r2SCAN with HSE06 band edges run on orthorhombic magnesium silicon nitride [Pna21], V_N defect, 4a site at x = 0.11, y = 0.16, z = 0.42, growth conditions giving the lowest defect formation energy finished: charge-state +3 formation energy (EF at the VB maximum) = -1.95 eV, charge-state +2 formation energy (EF at the VB maximum) = -1.35 eV, charge-state +1 formation energy (EF at the VB maximum) = -0.43 eV, charge-state 0 formation energy (EF at the VB maximum) = 3.24 eV, charge-state -1 formation energy (EF at the VB maximum) = 7.58 eV, charge-state -2 formation energy (EF at the VB maximum) = 13.10 eV
r2SCAN meta-GGA run on silver indium selenide (AgInSe2) [R-3m], (10-14) surface, AgInSe2-terminated, with AgInSe2 beneath finished: outward relaxation of surface In atoms relative to the slab center = -0.16 Å, outward relaxation of surface Ag atoms relative to the slab center = -0.06 Å